First-principles data

W (Im$\bar{3}$m), randomly distributed In_W substitutional defects, 3.0 for every 100 atomic sites of the perfect crystal by DFT-PBEsol => minimum In–In nearest-neighbor distance 2.79 Å, closest In···W contact 2.76 Å, minimum W–W nearest-neighbor distance 2.60 Å